Crystal; Symmetry; Functional; Remark; Energy of mixing from ZnInGa and ZnInGe in the C2/m structure [meV/atom]
Zn4In4GaGe3; P1; DFT-r2SCAN; doubtful: the reference from which the result counts may be unsound; 0.537